Computed values

Compound  Space group  Functional  Result  measured
rhombohedral LaB$_8$  R$\bar{3}$m  DFT-PBE  density 4.90 g/cm³; energy above competing phases 355 meV/atom; cohesive energy 6.11 eV/atom; states at Fermi level 0.17 per eV per atom  -
trigonal CsLi$_3$Zn$_2$Se$_4$  P$\bar{3}$m1  DFT (r2SCAN)  density 4.42 g/cm³; energy above competing phases 61 meV/atom; cohesive energy 3.02 eV/atom  -
GdAu5Cd  I-4m2  DFT (r2SCAN)  density 15.04 g/cm³; energy above competing phases 10 meV/atom; cohesive energy 3.65 eV/atom; states at Fermi level 0.35 per eV per atom  -
La2MnPoO6  Fm-3m  PBE+U  density 7.05 g/cm³; states at Fermi level 0.59 per eV per atom  -
3R-CuCrO$_2$  -  DFT (r2SCAN)  density 5.66 g/cm³; energy above competing phases -49 meV/atom; cohesive energy 5.03 eV/atom  -
Sc2Ir  I4/mcm  DFT (r2SCAN)  density 7.77 g/cm³; energy above competing phases 26 meV/atom; cohesive energy 5.89 eV/atom; states at Fermi level 0.98 per eV per atom  -
orthorhombic Ra$_2$TiTcO$_6$  Amm2  r²SCAN+rVV10  density 8.55 g/cm³; energy above competing phases 14 meV/atom; cohesive energy 6.08 eV/atom  -
tetragonal AgScTe$_2$  P$\bar{4}$2$_1$m  DFT (r2SCAN)  density 6.29 g/cm³; energy above competing phases 19 meV/atom; cohesive energy 3.78 eV/atom  -
cubic Cs$_2$Se  Fm$\bar{3}$m  r²SCAN+rVV10  density 3.94 g/cm³; energy above competing phases 17 meV/atom; cohesive energy 2.72 eV/atom  Cs2Se (phase not stated): density = 4.39 g/cm³ (pycnometric), cohesive energy = 2.85 eV per atom (heats of formation)
tetragonal UMnPO  P4/nmm  r²SCAN+rVV10  density 9.17 g/cm³; energy above competing phases -35 meV/atom; cohesive energy 5.93 eV/atom; states at Fermi level 0.25 per eV per atom  -
tetragonal CsAgHgTe$_2$  I$\bar{4}$m2  r²SCAN+rVV10  density 7.00 g/cm³; energy above competing phases 7 meV/atom; cohesive energy 2.50 eV/atom  -
RbMg(O2)3  R-3  DFT (r2SCAN)  density 3.05 g/cm³; energy above competing phases 138 meV/atom; cohesive energy 3.41 eV/atom  -
monoclinic NaMnF$_4$  P2$_1$/c  DFT-PBE  density 3.12 g/cm³; energy above competing phases -22 meV/atom; cohesive energy 4.21 eV/atom  -
Mg2CoH5  I4mm  r²SCAN+rVV10  density 2.95 g/cm³; energy above competing phases 12 meV/atom; cohesive energy 2.84 eV/atom  Mg2CoH5 (P4/nmm): density = 2.882 g/cm³
tetragonal La$_3$Ta$_2$N$_6$  I4/mmm  DFT (r2SCAN)  density 8.57 g/cm³; cohesive energy 6.77 eV/atom; states at Fermi level 0.16 per eV per atom  -
orthorhombic Ni$_9$O$_{10}$  Cmmm  r²SCAN+U  density 6.41 g/cm³; states at Fermi level 0.38 per eV per atom  -
cubic NpRu$_2$Al  Fm$\bar{3}$m  DFT (r2SCAN)  density 11.82 g/cm³; energy above competing phases -8 meV/atom; cohesive energy 5.67 eV/atom; states at Fermi level 0.58 per eV per atom  -
trigonal Ge$_2$W$_5$As$_2$Te$_{10}$  P3m1  r²SCAN+rVV10  density 8.51 g/cm³; energy above competing phases 49 meV/atom; cohesive energy 4.33 eV/atom  -
monoclinic KGa(CN$_2$)$_2$  C2/m  DFT (r2SCAN)  density 2.93 g/cm³; energy above competing phases 105 meV/atom; cohesive energy 5.01 eV/atom  -
triclinic NbSiSe$_4$Br$_4$  P$\bar{1}$  DFT (r2SCAN)  density 3.79 g/cm³; energy above competing phases 28 meV/atom; cohesive energy 3.41 eV/atom  -
orthorhombic ScH$_2$(BH$_4$)  Ibam  r²SCAN+D4  density 1.81 g/cm³; states at Fermi level 0.031 per eV per atom  -
tetragonal Nb$_3$Ir$_3$Ga$_2$As  I$\bar{4}$m2  DFT (r2SCAN)  density 10.97 g/cm³; energy above competing phases 33 meV/atom; cohesive energy 6.10 eV/atom; states at Fermi level 0.79 per eV per atom  -
K2TlBi  Fm-3m  r²SCAN+rVV10  density 5.76 g/cm³; cohesive energy 2.01 eV/atom  -
monoclinic CsLiCd$_3$Te$_4$  Cm  DFT (r2SCAN)  density 5.25 g/cm³; energy above competing phases 38 meV/atom; cohesive energy 2.43 eV/atom  -
Cs5I4Cl  R-3m  DFT-PBE  density 3.52 g/cm³; energy above competing phases 8 meV/atom; cohesive energy 2.68 eV/atom  -
hexagonal HfCo$_6$Ge$_6$  P6/mmm  DFT (r2SCAN)  density 9.64 g/cm³; energy above competing phases 72 meV/atom; cohesive energy 4.62 eV/atom; states at Fermi level 0.50 per eV per atom  -
B-phase VO$_2$  -  r²SCAN+U  density 4.04 g/cm³; energy above competing phases 8 meV/atom; states at Fermi level 0.25 per eV per atom  density = 4.05 g/cm³ (VO2(B))
TlInTe2  I-42d  DFT (r2SCAN)  density 6.17 g/cm³; energy above competing phases 79 meV/atom  -
CaFe6Ga6  Immm  DFT (r2SCAN)  density 7.03 g/cm³; cohesive energy 3.82 eV/atom; states at Fermi level 0.537 per eV per atom  -
tetragonal LiCuS  P4$_2$/mmc  r²SCAN+rVV10  density 3.37 g/cm³; cohesive energy 3.67 eV/atom  -
cubic ScOsPdAl  F$\bar{4}$3m  DFT (r2SCAN)  density 10.03 g/cm³; energy above competing phases 48 meV/atom; cohesive energy 5.65 eV/atom; states at Fermi level 0.23 per eV per atom  -
O′3-type Na$_3$Co$_2$SbO$_6$  -  DFT (r2SCAN)  density 5.08 g/cm³; energy above competing phases 0 meV/atom; cohesive energy 4.31 eV/atom  -